[DFT-HSE06] wz-Ga0.75Sc0.25N with a cation-site Al concentration of 25%, stress-free, one quasi-random Ga24Sc12Al12N48 cell (remark: not checked against measurements): ε_⊥^S (static, E ⊥ c) = 9.65, ε_∥(0) for E ∥ c at fixed strain = 12.07
[TASK on r2SCAN geometries] Bi-substituted Si3Ge (P-4m2, 2.08% of Ge atoms replaced, dopant density 2.5×10²⁰ cm⁻³), ordered alloy, periodic array of neutral dopants, at the undoped r2SCAN lattice, no spin-orbit coupling (remark: not checked against measurements): scattering potential of the dopant for conduction electrons (product of cell volume and r.m.s. matrix element, wave vector change 0.38 Å⁻¹, 0.18 eV from the band edge) = 140 eV Å³
[rev-vdW-DF2 with HSE06 band edges] GaAl7N8 (Cm), Zn on Al's site, an ordered alloy, on the 2a site with 4 N neighbours at a mean 1.90 Å, with the pure elements as reservoirs (remark: not checked against measurements): defect formation energy at mid-gap = 3.28 eV, q minimizing the formation energy E_f(q) at E_F = E_g/2 above the VBM = -1 e
[r2SCAN + T-matrix and Boltzmann transport] argutite (germanium dioxide), F_O, charge +1, no free-carrier scattering, 1e20 defects/cm³ (remark: this method missed its lab check on dopants that give free carriers; the defect's scattering is probably a little low): average inverse phonon lifetime due to defects at 1.5 THz = 0.098 ns⁻¹, average inverse phonon lifetime due to defects at 2 THz = 0.34 ns⁻¹, average inverse phonon lifetime due to defects at 3 THz = 2.3 ns⁻¹, average inverse phonon lifetime due to defects at 4 THz = 11 ns⁻¹, average inverse phonon lifetime due to defects at 6 THz = 24 ns⁻¹, average inverse phonon lifetime due to defects at 8 THz = 47 ns⁻¹
[rev-vdW-DF2] ligand detachment step Zn(N(CH3)2)(a) → Zn(a) + N(CH3)2(a) on the W(110) slab (remark: this method missed its lab check): activation barrier relative to the adsorbed reactant = 0.06 eV
[r2SCAN+rVV10] non-crystalline Al2O3 with 7.2 surface OH groups per square nanometer, reaction [C4H7O2]* + MoO2Cl2 → Cl* + [C4H7O2]MoO2Cl* at a full inhibitor layer of butanoic acid (bound by nPrCOOH + OH* → C4H7O2* + H2O; 4.5 per nm²), 1.11 nm² cell (remark: not checked against measurements; an unconfirmed saddle; one patch of a glass that a learned potential made; the slab has a lower form): transition-state energy relative to the separated reactants = 0.74 eV, ΔE‡ (from the adsorbed state) = 1.21 eV
[r2SCAN+rVV10] tungstenite (tungsten disulfide) (#194), Al_i (remark: the spin is unsure; a lower state may be missing): number of unpaired electrons (q = +3) = 0.0, number of unpaired electrons (q = +2) = 1, number of unpaired electrons (q = +1) = 0.0, local magnetic moment on the Al atom in charge state +2, within its PAW sphere = 0.13 μB
[CCSD(T)//ωB97X-D3(BJ)] the gas-phase dissociative ionization e⁻ + RuI(CO)2 → RuI(CO)⁺ + CO + 2 e⁻ (remark: not checked against measurements): reaction threshold energy from thermochemistry at 0 K = 10.19 eV
[DFT-r2SCAN] RhSi (P213), free-standing 1.15 nm diameter [100] nanowire, 38 atoms per repeat, as Rh19Si19, 300 K, current along the wire (remark: not checked against measurements): ballistic conductance at E − E_F = -0.2 eV = 3.95 G₀, ballistic conductance at E − E_F = -0.1 eV = 3.71 G₀, ballistic conductance at E − E_F = +0.1 eV = 3.40 G₀, ballistic conductance at E − E_F = +0.2 eV = 3.63 G₀
[ωB97M(2)//PBE0-D3(BJ)] gas-phase reaction Ge2H6 + H2O → GeH2(GeH3)(OH) + H2 (remark: not checked against measurements; the barrier from the reactants' complex may be much higher): one-step activation enthalpy at 298 K relative to the separated reactants = 205.2 kJ/mol
[ωB97M(2)//PBE0-D3(BJ)] the gas-phase reaction Al(nPr)Cl2 → AlHCl2 + propene (remark: not checked against measurements): enthalpy change of the reaction at 298 K = 121.5 kJ/mol
[PBE0-D3(BJ)] gas-phase reaction Zr(NHtBu)(OMe)3 → Zr(NH2)(OMe)3 + Me2C=CH2: imaginary frequency of the transition state (absolute value) = 842 1/cm, length of the C-H bond being cleaved at the first-order saddle point = 1.754 Å, length of the N-C bond being cleaved at the first-order saddle point = 1.575 Å, TS N-H bond distance (bond being made) = 1.123 Å
[DLPNO-CCSD(T)/CBS//B3LYP-D4 plus ωB97M-V/SMD solvation] B–O bond scission via acidic hydrolysis with H3O⁺(aq) in the B(OH)2–OSi(OH)3 cluster model of borosilicate glass, 3 further explicit waters, etchant at 1 mol/L, associative path (remark: this method missed its lab check; probably too high, as the hydronium must stay beside the bond): Gibbs energy of activation at 25 °C taken as the largest increase from the reactants or any preceding minimum = 83.1 kJ/mol, log10 of the Eyring rate constant per bond (s⁻¹) at 25 °C and 1 M etchant = -1.8
[scalar-relativistic PBE0] free pair of neutral germanium and zirconium atoms, lowest electronic state found, classical scattering by the repulsive part of the potential, by centre-of-mass energy (remark: not checked against measurements): momentum-transport cross section for collisions at 100 eV = 4.39 Å², momentum-transport cross section for collisions at 300 eV = 2.69 Å², momentum-transport cross section for collisions at 1000 eV = 1.45 Å², momentum-transport cross section for collisions at 3000 eV = 0.774 Å²
[r2SCAN-D4//ωB97X-D3(BJ)] the gas-phase ion-pair formation e⁻ + Ru(allyl)I(CO) → RuI(CO)⁻ + allyl⁺ + e⁻ (remark: not checked against measurements): reaction threshold energy from thermochemistry at 0 K = 8.95 eV
[ωB97X-D3(BJ)] gaseous GeHMe, name: hydrido(methyl)germanium: net atomic charge of germanium in the Hirshfeld scheme = 0.23 e, Hirshfeld charge on the terminal H atom bonded to the central Ge = -0.11 e, charge on the methyl ligand from Hirshfeld population analysis = -0.12 e